Task: estimate the PBE result for Ni4CoFeB6 (space group #8).
Answer: N(E) within ~0.4 eV of EF 0.401 states/eV per atom, spin polarization near the Fermi level -4.63 %, largest on-site spin moment 0.698 μ_B and ΔH_mix relative to CoNi2B3 (C2/m) and FeNi2B3 (C2/m) -2.208 meV per atom

Q: What does PBEsol give for ZrVC2 (space group R-3m)?
A: The N(E) within ~0.4 eV of EF is 0.414 states/eV per atom.

Q: What does PBEsol give for Ga on the Cu site in a sheet of CuSnO2 (25% Ga) (remark: doubtful: the average over energy may be far from the value at the Fermi level itself, and can even change the other way)?
A: The N(E) within ~0.4 eV of EF is 0.170 states/eV per atom.

Task: estimate the r²SCAN result for LiWO3 (space group R-3c).
Answer: N(E) within ~0.4 eV of EF 0.280 states/eV per atom

Q: What does PBEsol give for Sn on the Si site (site 3 of 6) in Si6CGe5 (space group #8) (1 in 18)?
A: The N(E) within ~0.4 eV of EF is 0.102 states/eV per atom.

Q: What does PBE give for a neutral Ti vacancy in NbTiCN (space group #123) (32-atom cell)?
A: The N(E) within ~0.4 eV of EF is 0.378 states/eV per atom.

Task: estimate the LDA result for Cu4ZnCa (space group #187).
Answer: N(E) within ~0.4 eV of EF 0.404 states/eV per atom

Task: estimate the vdW-DF-cx result for W3MoSi8 (space group Immm).
Answer: N(E) within ~0.4 eV of EF 0.126 states/eV per atom

Task: estimate the PBEsol result for O substituting for N (next to 6 Ti) in Ti3InN4 (space group Pm-3m) (1 in 16).
Answer: N(E) within ~0.4 eV of EF 0.386 states/eV per atom

Task: estimate the LDA result for rock salt titanium(III) nitride.
Answer: N(E) within ~0.4 eV of EF 0.395 states/eV per atom and highest zone-center phonon frequency of the computed cell 584.5 cm-1

Q: What does LDA give for Fe on the Cu site in SnCu3 (space group #194) (1 in 18)?
A: The N(E) within ~0.4 eV of EF is 0.357 states/eV per atom, the spin polarization near the Fermi level is -23.74 %, the total spin magnetic moment of the cell is 2.551 μ_B and the largest on-site spin moment is 2.288 μ_B.

Q: What does PBEsol give for a neutral W antisite on the Mo site in ordered Hf0.5Zr0.5W0.5Mo1.5 (space group #160) (24-atom cell)?
A: The N(E) within ~0.4 eV of EF is 0.548 states/eV per atom.